Simulation summary

## LiMn4Co3O12 (space group Im-3)
r²SCAN results
net magnetization: 1.00 μB/atom

## tetragonal Sn$_{2}$Pb$_{2}$SeTe$_{3}$ (space group P4/mmm)
GGA-PBE results
lattice parameter a: 4.543 Å
unit-cell parameter c: 12.79 Å
crystallographic density D$_{x}$: 7.007 g/cm3
average nearest-neighbour interatomic distance: 3.155 Å

## monoclinic Ni$_{5}$Pt$_{3}$Si$_{8}$ (space group Cm)
PET-OMat-S (machine-learned potential) results
VRH shear modulus G: 66.81 GPa
E$_{VRH}$: 177.1 GPa

## KLiH2Te2 (space group Pm), +0.8% uniaxial strain along [001]
GGA-PBE results
harmonic mean of the directional hole effective masses: 0.820 m0
strain energy per atom: 0.055 meV atom⁻¹
tension-positive uniaxial stress: 0.119 GPa